Computed values

## gaseous MnCp(CO)(NH3), name: ammine(carbonyl)(cyclopentadienyl)manganese
ωB97M-V//ωB97X-D3(BJ) results
remark: a ground state's spin is unsure
electronic energy of the quintet relative to the triplet: 0.13 eV